Computed values

formula, system, theory, remark, result
oxygen vacancy in amorphous In–Zn–O (In:Zn = 5:1), "174-atom cell, configuration 5, Fermi energy at the conduction band edge, ½O2 reference", DD-PBE0, a learned potential made the glass; not checked against measurements; corrected for the glass's own relaxation, formation energy at the most stable site (charge +2) 1.78 eV
O-vacancy defect in a-InGaZnO4 cooled at 270 K ps⁻¹, "168-atom cell, configuration 5, Fermi energy at the conduction band edge, ½O2 reference", HSE06 (relaxed in HSE06), a learned potential made the glass; not checked against measurements; corrected for the glass's own relaxation, formation energy at the most stable site (charge +2) 2.57 eV
V_O in a-In-Ga-Zn-O (In:Ga:Zn = 2:1:1), "171-atom cell, configuration 2, Fermi energy at the conduction band edge, ½O2 reference", HSE06 (relaxed in HSE06), a learned potential made the glass; not checked against measurements; corrected for the glass's own relaxation, formation energy at the most stable site (charge +2) 2.04 eV
interstitial H in amorphous In-Ga-Zn oxide (In:Ga:Zn = 5:1:6), "162-atom sample no. 1, Fermi level at the conduction band minimum, against ½H2", r2SCAN meta-GGA, a learned potential made the glass; not checked against measurements; the trap may ionise in a larger cell; includes a lasting rearrangement of the glass, "formation energy at the most stable site (charge -1, as a hydroxyl beside two trapped electrons) 0.58 eV"
H interstitial in 1:2:1 (In:Ga:Zn) amorphous In-Ga-Zn oxide, "171-atom cell, configuration 3, Fermi energy at the conduction band edge, ½H2 reference", HSE06 (relaxed in HSE06), a learned potential made the glass; not checked against measurements; includes a lasting rearrangement of the glass, "formation energy at the most stable site (charge -1, as a hydroxyl beside two trapped electrons) 0.41 eV"
an O vacancy in amorphous In-Ga-Zn oxide (In:Ga:Zn = 5:1:3), "168-atom sample no. 1, Fermi level at the conduction band minimum, against ½O2", HSE06 hybrid DFT, a learned potential made the glass; not checked against measurements; corrected for the glass's own relaxation, formation energy at the most stable site (charge +2) 1.42 eV; formation energy at the most stable site (charge 0) 2.26 eV
amorphous indium zinc oxide (In:Zn = 1:3 in atomic ratio) with interstitial hydrogen, "153-atom cell, configuration 7, Fermi energy at the conduction band edge, ½H2 reference", r2SCAN meta-GGA, a learned potential made the glass; not checked against measurements, "formation energy at the most stable site (charge +1) -1.56 eV; formation energy at the most stable site (charge -1, counting only the hydride at -1) 1.11 eV"
V_O in a-In-Ga-Zn-O (In:Ga:Zn = 1:3:6), "154-atom cell, configuration 1, Fermi energy at the conduction band edge, ½O2 reference", DD-PBE0, a learned potential made the glass; not checked against measurements, formation energy at the most stable site (charge +2) 3.71 eV; formation energy at the most stable site (charge 0) 2.57 eV
an O vacancy in amorphous In-Ga oxide (In:Ga = 1:1), "180-atom sample no. 7, Fermi level at the conduction band minimum, against ½O2", HISS, a learned potential made the glass; not checked against measurements; corrected for the glass's own relaxation, formation energy at the most stable site (charge +2) 2.90 eV
amorphous gallium zinc oxide (Ga:Zn = 1:1 in atomic ratio) with interstitial hydrogen, "162-atom cell, configuration 1, Fermi energy at the conduction band edge, ½H2 reference", DD-PBE0, a learned potential made the glass; not checked against measurements, "formation energy at the most stable site (charge +1) 0.03 eV; formation energy at the most stable site (charge -1, counting only the hydride at -1) -0.79 eV"
H interstitial in 2:3:1 (In:Ga:Zn) amorphous In-Ga-Zn oxide, "174-atom cell, configuration 5, Fermi energy at the conduction band edge, ½H2 reference", DD-PBE0, a learned potential made the glass; not checked against measurements, "formation energy at the most stable site (charge +1) -0.66 eV; formation energy at the most stable site (charge -1, counting only the hydride at -1) 0.20 eV"
amorphous gallium zinc oxide (Ga:Zn = 1:2 in atomic ratio) with interstitial hydrogen, "sample mean, E_F at the conduction-band edge, referenced to ½H2", HISS, a learned potential made the glass; not checked against measurements, "formation energy at the most stable site (charge +1) -0.47 eV; formation energy at the most stable site (charge -1, counting only the hydride at -1) -0.29 eV"
H interstitial in 10:1:1 (In:Ga:Zn) amorphous In-Ga-Zn oxide, "177-atom cell, configuration 6, Fermi energy at the conduction band edge, ½H2 reference", r2SCAN meta-GGA, a learned potential made the glass; not checked against measurements; the trap may ionise in a larger cell; includes a lasting rearrangement of the glass, "formation energy at the most stable site (charge -1, as a hydroxyl beside two trapped electrons) 1.23 eV"
interstitial H in amorphous In-Ga oxide (In:Ga = 3:1), "180-atom sample no. 7, Fermi level at the conduction band minimum, against ½H2", DD-PBE0, a learned potential made the glass; not checked against measurements, "formation energy at the most stable site (charge +1) -0.97 eV; formation energy at the most stable site (charge -1, counting only the hydride at -1) 0.71 eV"
oxygen vacancy in amorphous In–Zn–O (In:Zn = 1:2), "156-atom cell, configuration 5, Fermi energy at the conduction band edge, ½O2 reference", DD-PBE0, a learned potential made the glass; not checked against measurements, formation energy at the most stable site (charge +2) 2.61 eV; formation energy at the most stable site (charge 0) 2.33 eV
interstitial H in amorphous In-Ga-Zn oxide (In:Ga:Zn = 3:1:2), "168-atom sample no. 3, Fermi level at the conduction band minimum, against ½H2", HSE06 hybrid DFT, a learned potential made the glass; not checked against measurements; the trap may ionise in a larger cell, "formation energy at the most stable site (charge -1, as a hydroxyl beside two trapped electrons) 0.26 eV"
interstitial H in amorphous Ga-Zn oxide (Ga:Zn = 1:5), "150-atom sample no. 4, Fermi level at the conduction band minimum, against ½H2", DD-PBE0, a learned potential made the glass; not checked against measurements; includes a lasting rearrangement of the glass, "formation energy at the most stable site (charge -1, as a hydroxyl beside two trapped electrons) -0.24 eV"
H interstitial in 3:2:1 (In:Ga:Zn) amorphous In-Ga-Zn oxide, "174-atom cell, configuration 3, Fermi energy at the conduction band edge, ½H2 reference", r2SCAN meta-GGA, a learned potential made the glass; not checked against measurements; includes a lasting rearrangement of the glass, "formation energy at the most stable site (charge -1, as a hydroxyl beside two trapped electrons) 0.71 eV"
H interstitial in 1:4:1 (In:Ga:Zn) amorphous In-Ga-Zn oxide, "174-atom cell, configuration 6, Fermi energy at the conduction band edge, ½H2 reference", DD-PBE0, a learned potential made the glass; not checked against measurements; includes a lasting rearrangement of the glass, "formation energy at the most stable site (charge -1, as a hydroxyl beside two trapped electrons) -1.00 eV"
an O vacancy in amorphous In-Ga oxide (In:Ga = 1:5), "180-atom sample no. 6, Fermi level at the conduction band minimum, against ½O2", HSE06 hybrid DFT, a learned potential made the glass; not checked against measurements; corrected for the glass's own relaxation, formation energy at the most stable site (charge +2) 2.77 eV
H interstitial in 2:2:1 (In:Ga:Zn) amorphous In-Ga-Zn oxide, "168-atom cell, configuration 5, Fermi energy at the conduction band edge, ½H2 reference", HSE06 hybrid DFT, a learned potential made the glass; not checked against measurements; the trap may ionise in a larger cell; includes a lasting rearrangement of the glass, "formation energy at the most stable site (charge -1, as a hydroxyl beside two trapped electrons) 0.30 eV"
amorphous indium gallium oxide (In:Ga = 2:1 in atomic ratio) with interstitial hydrogen, "180-atom cell, configuration 7, Fermi energy at the conduction band edge, ½H2 reference", HSE06 (relaxed in HSE06), a learned potential made the glass; not checked against measurements, "formation energy at the most stable site (charge +1) -1.44 eV; formation energy at the most stable site (charge -1, counting only the hydride at -1) 0.79 eV; formation energy at the most stable site (charge -1, as a hydroxyl beside two trapped electrons) 0.69 eV"
amorphous gallium zinc oxide (Ga:Zn = 2:1 in atomic ratio) with interstitial hydrogen, "168-atom cell, configuration 1, Fermi energy at the conduction band edge, ½H2 reference", HSE06 hybrid DFT, a learned potential made the glass; not checked against measurements; includes a lasting rearrangement of the glass, "formation energy at the most stable site (charge -1, as a hydroxyl beside two trapped electrons) -0.05 eV"
interstitial H in amorphous In-Ga oxide (In:Ga = 1:2), "180-atom sample no. 6, Fermi level at the conduction band minimum, against ½H2", HSE06 (relaxed in HSE06), a learned potential made the glass; not checked against measurements, "formation energy at the most stable site (charge +1) -0.71 eV; formation energy at the most stable site (charge -1, counting only the hydride at -1) 0.45 eV; formation energy at the most stable site (charge -1, as a hydroxyl beside two trapped electrons) -0.01 eV"
interstitial hydrogen in amorphous Ga2O3, "180-atom cell, configuration 5, Fermi energy at the conduction band edge, ½H2 reference", r2SCAN meta-GGA, a learned potential made the glass; not checked against measurements, "formation energy at the most stable site (charge +1) -0.44 eV; formation energy at the most stable site (charge -1, counting only the hydride at -1) 0.29 eV"